Calculated properties

Within PBEsol, Nb$_2$MoRu in P4/mmm is found to have an electronic DOS in a window of about ±0.4 eV centered on the Fermi energy of 0.557 states/eV per atom.

Within PBEsol, RhNi3Al4 in P4/mmm is found to have an electronic DOS in a window of about ±0.4 eV centered on the Fermi energy of 0.469 states/eV per atom.

Within r2SCAN-L, a Sn atom occupying an Al lattice site in La$_5$GaAl$_2$ in I4/mcm (site fraction 1/8) (remark: doubtful: the cells may differ in a second way, such as a distortion that only some of them made, so their differences needn't come from the stated change) is found to have an electronic DOS in a window of about ±0.4 eV centered on the Fermi energy of 1.014 states/eV per atom.

Within PBEsol, Pt$_3$Pd$_3$Ge$_2$Si in P-6 is found to have an electronic DOS in a window of about ±0.4 eV centered on the Fermi energy of 0.215 states/eV per atom, a Voigt–Reuss–Hill shear modulus of 48.33 GPa, a polycrystalline Young's modulus (Hill) of 134.2 GPa, an elastic constant C$_{11}$ of 265.8 GPa, an elastic constant C$_{12}$ of 184.2 GPa and an elastic constant C$_{13}$ of 181.9 GPa.

A Pb atom occupying a vanadium lattice site (site 2 of 2) in Ta$_2$Nb$_2$V$_3$C$_7$ in R-3m (Pb doping level: 11.1%) was studied in BEEF-vdW, where its electronic DOS in a window of about ±0.4 eV centered on the Fermi energy equals 0.462 states/eV per atom.

Within vdW-DF3-opt2, a Se atom occupying a S lattice site (next to 6 Y) in SrY$_2$S$_3$ in P-3m1 (site fraction 1/12) is found to have an electronic DOS in a window of about ±0.4 eV centered on the Fermi energy of 0.331 states/eV per atom.

Within WC, a Pb atom occupying a Ti lattice site in H-phase Ti$_2$AlN (Pb doping level: 25%) (remark: doubtful: the average over energy may be far from the value at the Fermi level itself, and can even change the other way) is found to have an electronic DOS in a window of about ±0.4 eV centered on the Fermi energy of 0.464 states/eV per atom.

Within PBEsol, a neutral vacant C site in Sc$_3$SiC in Pm-3m (cell size N$_{atoms}$ = 35) is found to have an electronic DOS in a window of about ±0.4 eV centered on the Fermi energy of 0.583 states/eV per atom.